Calculated properties

We ran DD-RSH-CAM on interstitial B in alpha-GeTe (space group R3m) (remark: this charge state isn't settled) and found that its distance from the B atom to its nearest neighbour, Ge (charge +3) is 2.06 Å, its distance from the B atom to its nearest neighbour, Te (charge 0) is 2.12 Å, its distance from the B atom to its nearest neighbour, Ge (charge -2) is 2.10 Å and its distance from the B atom to its nearest neighbour, Ge (charge -3) is 2.08 Å.